Within DFT-PBEsol, the (11-20) face of SnSi3C4 (P3m1) (4.8 Å slab) is found to have a surface formation energy of 2.4 J/m2.

As measured, the (110) surface of GaP (F-43m) has a surface energy of 1.9 J/m² (zinc-blende, (110) face). Within DFT-r2SCAN, the (110) surface of zinc-blende GaP (F-43m) (11.5 Å film) (remark: doubtful: it includes the strain energy of another functional's geometry) is found to have a surface formation energy of 0.9 J/m2.

Within MACE-MPA-0 (machine-learned potential), the (11-20) face of In3AsSb2 (P3m1) (9.0 Å slab) is found to have a surface formation energy of 0.4 J/m2.

Within PBE+D3(BJ), the (1 0 0) face of LiMgAs (P4/nmm) (7.9 Å slab) (remark: doubtful: it includes the strain energy of another functional's geometry) is found to have a surface formation energy of 1.1 J/m2.

The (0 1 0) face of GeSiO4 (Cmmm) (9.2 Å slab) was studied in rigid-ion Morse (force field), where its surface formation energy equals 2.0 J/m2.

Within SevenNet-l3i5 (machine-learned potential), the (100) surface of VS2 (P42/mnm) (8.5 Å film) is found to have a surface formation energy of 0.0 J/m2.

The (0001) face of SrCd2As2 (P-3m1) (7.3 Å slab) was studied in SevenNet-l3i5 (machine-learned potential), where its surface formation energy equals 0.4 J/m2.

The (001) surface of CuS2 (Pa-3) (11.5 Å film) was studied in PET-OMat-S (machine-learned potential), where its surface formation energy equals 0.1 J/m2.

Within DFT-PBEsol, the (0 1 0) face of wolframite-type indium orthotantalate (11.6 Å slab) is found to have a surface formation energy of 0.9 J/m2.

The (1 0 0) face of LaPdGa3 (I-4m2) (4.2 Å slab) was studied in DFT-PBE (remark: doubtful: it includes the strain energy of another functional's geometry), where its surface formation energy equals 1.0 J/m2.

The (10-10) face of wurtzite mercury(II) telluride (15.9 Å slab) was studied in DFT-r2SCAN, where its surface formation energy equals 0.1 J/m2.

The (1 0 0) face of tetragonal strontium magnesium tungstate (8.3 Å slab) was studied in SevenNet-l3i5 (machine-learned potential), where its surface formation energy equals 1.2 J/m2.

The (110) surface of Fe2PtPd (Pmmm) (4.3 Å film) was studied in EAM (force field), where its surface formation energy equals 2.0 J/m2.

Within revTPSS, the (11-20) face of B4 magnesium selenide (10.6 Å slab) (remark: doubtful: it includes the strain energy of another functional's geometry) is found to have a surface formation energy of 0.5 J/m2.

The (11-20) face of RuIr (R-3m) (8.1 Å slab) was studied in DFT-PBEsol, where its surface formation energy equals 3.4 J/m2.

The (11-20) face of In2GaP3 (P3m1) (4.1 Å slab) was studied in DFT-r2SCAN, where its surface formation energy equals 0.6 J/m2.